DFT results

formula; space group; method; shear modulus [GPa]; Young's modulus [GPa]
Hf₂Nb₅Te₂; I4/mmm; r2SCAN+rVV10; 40; 103